{"formula": "SiH2Cl* on Si-terminated tetragonal WSi2(112) with O* preadsorbed at 12.9 nm⁻²", "case": "1.24 nm² cell", "xc": "rev-vdW-DF2", "remark": "this method missed its lab check on clean surfaces; the surface itself rearranges; may include a further rebuilding of the surface", "formation energy w.r.t. SiH4(g) + HCl(g) + H2(g) [eV]": -0.98, "adsorption energy penalty vs. the clean surface (positive = weaker binding) [eV]": 0.71}
{"formula": "CH adsorbed on Si-terminated NbSi2(10-12) precovered with 2.0 N per nm²", "case": "1.53 nm² cell", "xc": "rev-vdW-DF2", "remark": "this method missed its lab check on clean surfaces; the surface itself rearranges; the search may have missed a lower arrangement of the layer", "reaction energy of formation from gaseous CH4 and gaseous H2 [eV]": 0.75, "adsorption energy penalty vs. the clean surface (positive = weaker binding) [eV]": 0.01}
{"formula": "As_Ga in the vicinity of the Al2O3/In0.5Ga0.5As(001) (As-terminated) interface", "case": "5.4 Å into the In0.5Ga0.5As from interface 2, the lower As-terminated (001) face of In0.5Ga0.5As against Al2O3, at a site bonded to 4 As, Fermi level at the VBM of In0.5Ga0.5As, against grey As and α-Ga", "xc": "HSE06", "remark": "one site in one model; a hybrid's energy for a metal is a doubtful reference; not checked against measurements", "formation energy for a defect charge of +2 [eV]": 1.70, "formation energy for a defect charge of +1 [eV]": 1.76, "formation energy for a defect charge of 0 [eV]": 2.07, "formation energy for a defect charge of -1 [eV]": 3.18}
{"formula": "Cl on O's site in amorphous Ga-Zn oxide (Ga:Zn = 5:1)", "case": "mean over sites, Fermi level at the conduction band minimum, against ½Cl2 and ½O2", "xc": "DD-PBE0", "remark": "a learned potential made the glass; not checked against measurements", "energy of formation for charge state +1 [eV]": 3.73, "energy of formation for charge state -1 [eV]": 2.70}
{"formula": "interstitial oxygen in amorphous indium gallium oxide (In:Ga = 1:1)", "case": "at a site where it rests at charge 0 as a peroxide ion, with O bonded to Ga at 1.90 Å, In at 2.18 Å, In at 2.53 Å, and O bonded to In at 2.13 Å, In at 2.43 Å, Fermi level at the conduction band minimum, against ½O2", "xc": "HISS", "remark": "a learned potential made the glass; not checked against measurements, and a related check on crystals missed; a single hole may be bound too weakly; one site in one model; a lower form of another sort isn't counted", "energy of formation for charge state -1 [eV]": 0.16}
{"formula": "CH2 adsorbed on Rh(111) precovered with 2.5 Me-amd per nm²", "case": "1.57 nm² cell, Me-amd: N,N'-dimethylacetamidinate", "xc": "RPBE//rev-vdW-DF2", "remark": "the same calculation in rev-vdW-DF2 missed its lab check on clean surfaces", "reaction energy of formation from gaseous CH4 and gaseous H2 [eV]": 1.47}
{"formula": "CHCHCH adsorbed on the Pt(111) surface", "xc": "RPBE//rev-vdW-DF2", "remark": "the same calculation in rev-vdW-DF2 missed its lab check", "reaction energy of formation from gaseous CH4 and gaseous H2 [eV]": 4.06}
{"formula": "C2H5 adsorbed on Ir(111) precovered with 3.1 acac per nm²", "case": "1.61 nm² cell, acac: acetylacetonate", "xc": "r2SCAN+rVV10//rev-vdW-DF2", "remark": "the same calculation in rev-vdW-DF2 missed its lab check on clean surfaces; the layer rearranges into a higher form than its reference, and a lower one may exist; the layer has a lower arrangement that the search missed; the search may have missed a lower arrangement of the layer", "reaction energy of formation from gaseous CH4 and gaseous H2 [eV]": 1.45}
{"formula": "CH2OH adsorbed on CO-precovered Ru(0001) with 5.9 CO per nm²", "case": "1.02 nm² cell", "xc": "rev-vdW-DF2", "remark": "this method missed its lab check on clean surfaces", "formation energy w.r.t. CH4(g) + H2O(g) + H2(g) [eV]": 0.61, "adsorption energy penalty vs. the clean surface (positive = weaker binding) [eV]": -0.17}
{"formula": "O_i in a melt-quenched a-InGaZnO4 model, dT/dt = -270 K/ps during the quench", "case": "at a site where it rests at charge 0 as a peroxide ion, with O bonded to Zn at 2.01 Å, Zn at 2.05 Å, In at 2.34 Å, and O bonded to Zn at 2.06 Å, Ga at 2.14 Å, Fermi level at the conduction band minimum, against ½O2", "xc": "HSE06", "remark": "a learned potential made the glass; not checked against measurements, and a related check on crystals missed; one site in one model; includes a lasting rearrangement of the glass", "energy of formation for charge state 0 [eV]": 0.86}
{"formula": "interstitial H near the interface of amorphous HfO2 on monolayer WSe2", "case": "0.3 Å into the monolayer WSe2 from interface 1, bonded to 1 O at charge +1, bonded to 1 Hf at charge -1, Fermi level at the VBM of monolayer WSe2, against H2 molecules", "xc": "r2SCAN+rVV10", "remark": "one site in one model; not checked against measurements", "formation energy for a defect charge of +1 [eV]": -1.07, "formation energy for a defect charge of -1 [eV]": 1.57}
{"formula": "oxygen vacancy in 4:1:1 amorphous In-Ga-Sn oxide (In:Ga:Sn cation ratio)", "case": "mean over 3 sites with 2 In + 1 Ga around the O site, Fermi level at the conduction band minimum, against ½O2", "xc": "HSE06", "remark": "a learned potential made the glass; not checked against measurements; some of its traps are shallow in r2SCAN, and may ionise in a larger cell", "energy of formation for charge state 0 [eV]": 3.39}
{"formula": "SiF2N(CH3)2 adsorbed on Si-terminated HfSi(210) (axes b < c < a)", "xc": "optB88-vdW//rev-vdW-DF2", "remark": "the same calculation in rev-vdW-DF2 missed its lab check", "formation energy referenced to gas-phase CH4, NH3, SiH4, HF and H2 [eV]": -2.83}
{"formula": "SiH2I adsorbed on Si-terminated IrSi(011) (axes b < a < c) precovered with 4.4 PF3 per nm²", "case": "1.57 nm² cell", "xc": "r2SCAN+rVV10//rev-vdW-DF2", "remark": "the same calculation in rev-vdW-DF2 missed its lab check on clean surfaces; an adsorbed state may be short-lived", "formation energy w.r.t. SiH4(g) + HI(g) + H2(g) [eV]": -1.10, "adsorption energy penalty vs. the clean surface (positive = weaker binding) [eV]": 1.79}
{"formula": "N-on-O substitutional defect near the amorphous SiO2/amorphous InGaZnO4 heterointerface", "case": "5.5 Å into the amorphous SiO2 from interface 1, at a site bonded to 2 Si, Fermi level at the VBM of amorphous InGaZnO4, against N2 molecules and O2 molecules", "xc": "HISS", "remark": "one site in one model; not converged with the cell's size; not checked against measurements", "formation energy for a defect charge of +2 [eV]": 1.94}
{"formula": "interstitial H near the interface of Al2SiO5 on GaN(0001)", "case": "3.9 Å into the GaN from interface 1, the Ga face, (0001), of GaN against Al2SiO5, bonded to 1 N at charge +1, bonded to 3 Ga at charge -1, Fermi level at the VBM of GaN, against H2 molecules", "xc": "HISS", "remark": "one site in one model; not checked against measurements", "formation energy for a defect charge of +1 [eV]": -1.16}
{"formula": "F dopant at the O site of amorphous In-Zn-O with cation ratio In:Zn = 2:1", "case": "at an O site originally bonded to Zn at 1.90 Å, In at 2.05 Å, In at 2.08 Å, Fermi level at the conduction band minimum, against ½F2 and ½O2", "xc": "HISS", "remark": "a learned potential made the glass; not checked against measurements; one site in one model; includes a lasting rearrangement of the glass", "energy of formation for charge state +1 [eV]": -1.15}
{"formula": "interstitial C near the interface of amorphous Al2O3 on amorphous InGa3Zn2O8", "case": "0.8 Å into the amorphous InGa3Zn2O8 from interface 2, bonded to 1 Ga + 2 O at charge +2, bonded to 1 Ga + 1 In + 1 O at charge 0, Fermi level at the VBM of amorphous InGa3Zn2O8, against graphite", "xc": "HISS", "remark": "one site in one model; not checked against measurements", "formation energy for a defect charge of +1 [eV]": -0.22, "formation energy for a defect charge of 0 [eV]": 3.34}
{"formula": "Sb_Si near the Si4O5N2/Si(001) interface", "case": "1.2 Å into the amorphous Si4O5N2 from interface 2, at a site bonded to 1 N + 3 O, Fermi level at the VBM of Si, against rhombohedral Sb and Si", "xc": "HISS", "remark": "one site in one model; not converged with the cell's size; not checked against measurements", "formation energy for a defect charge of +1 [eV]": 4.16, "formation energy for a defect charge of 0 [eV]": 5.28}
{"formula": "O interstitial near the o-Hf0.5Zr0.5O2(100)/a-SiO2 interface", "case": "0.4 Å into the orthorhombic Hf0.5Zr0.5O2 from interface 1, bonded to 1 Hf + 2 O at charge +2, bonded to 1 Hf + 1 Si + 1 Zr at charge -2, Fermi level at the VBM of orthorhombic Hf0.5Zr0.5O2, against O2 molecules", "xc": "r2SCAN", "remark": "one site in one model; the defect moves or rebonds away from this site; not checked against measurements", "formation energy for a defect charge of 0 [eV]": 0.97, "formation energy for a defect charge of -1 [eV]": 2.63, "formation energy for a defect charge of -2 [eV]": 3.47}
{"formula": "Al(dmap) adsorbed on Al-terminated NiAl(100)", "case": "dmap: 1-dimethylamino-2-propoxide", "xc": "optB88-vdW//rev-vdW-DF2", "remark": "the same calculation in rev-vdW-DF2 missed its lab check", "formation energy relative to Al(s), CH4(g), H2O(g), NH3(g) and H2(g) [eV]": 1.37}
{"formula": "H interstitial near the HfO2/GaAs(110) interface", "case": "0.2 Å into the GaAs from interface 2, the lower (110) face of GaAs against HfO2, bonded to 1 O at charge +1, bonded to 2 Hf at charge -1, Fermi level at the VBM of GaAs, against H2 molecules", "xc": "HSE06", "remark": "one site in one model; its depth differs with its charge; not checked against measurements", "formation energy for a defect charge of -1 [eV]": 1.32}
{"formula": "O* on Mo(321) with 18.9 pre-adsorbed O* per nm²", "case": "1.11 nm² cell", "xc": "RPBE//rev-vdW-DF2", "remark": "the same calculation in rev-vdW-DF2 missed its lab check on clean surfaces; the surface itself rearranges; the layer rearranges into a higher form than its reference, and a lower one may exist; an adsorbed state may be short-lived; the layer has a lower arrangement that the search missed; may include a further rebuilding of the surface", "reaction energy of formation from gaseous H2O and gaseous H2 [eV]": 1.22, "adsorption energy penalty vs. the clean surface (positive = weaker binding) [eV]": 2.65}
{"formula": "aluminum in place of silicon close to where SiO2 meets the polar surfaces of the 4H polytype of SiC", "case": "1.4 Å into the 4H-SiC from interface 2, the C face, (000-1), of 4H-SiC against SiO2, at a site bonded to 4 C, Fermi level at the VBM of 4H-SiC, against fcc Al and Si", "xc": "HISS", "remark": "one site in one model; includes a wider rearrangement of the stack; a hybrid's energy for a metal is a doubtful reference; not checked against measurements", "formation energy for a defect charge of +1 [eV]": 2.52}
{"formula": "V_O containing one H in amorphous Ga_1Sn_2Zn_4O_x", "case": "mean over sites, Fermi level at the conduction band minimum, against ½O2 and ½H2", "xc": "r2SCAN", "remark": "a learned potential made the glass; not checked against measurements", "energy of formation for charge state +1 [eV]": 3.18}
{"formula": "N on O's site in amorphous Ga-Zn oxide (Ga:Zn = 1:2)", "case": "at an O site originally bonded to Ga at 1.85 Å, Zn at 2.01 Å, Zn at 2.01 Å, Zn at 2.10 Å, Fermi level at the conduction band minimum, against ½N2 and ½O2", "xc": "DD-PBE0", "remark": "a learned potential made the glass; not checked against measurements, and a related check on crystals missed; one site in one model; may include the glass's own relaxation", "energy of formation for charge state +1 [eV]": 6.92, "energy of formation for charge state -1 [eV]": 2.66}
{"formula": "Al(N(CH3)2)3Cl adsorbed on Al/Cu-terminated θ-CuAl2(101)", "xc": "optB88-vdW//rev-vdW-DF2", "remark": "the same calculation in rev-vdW-DF2 missed its lab check; the surface itself rearranges", "formation energy relative to Al(s), CH4(g), NH3(g), HCl(g) and H2(g) [eV]": 0.52}
{"formula": "interstitial O near the interface of SiO2 on Si(111)", "case": "0.5 Å into the Si from interface 2, bonded to 2 Si at charge 0, bonded to 2 Si at charge -2, Fermi level at the VBM of Si, against O2 molecules", "xc": "HISS", "remark": "one site in one model; not checked against measurements", "formation energy for a defect charge of 0 [eV]": -3.45}